Computed values

crystal & space group & system & method & remark & result \\
\hline
α-calcium nitride & - & (111) facet, 3 Ca termination above 3 Ca and 3 Ca & DFT-r2SCAN & - & surface energy 0.78 J/m2 \\
rhombohedral SrGa₂As₂O₇ & R32 & O vacancy (V_O) & DFT-HSE06 & further charges may be stable; The perfect crystal gains by a distortion that a defect or a carrier set off in another calculation, so it is probably unstable at 0 K, and these numbers are for the undistorted form & transition level above valence band (+2/0) 1.14 eV; transition level below conduction band (+2/0) 4.24 eV \\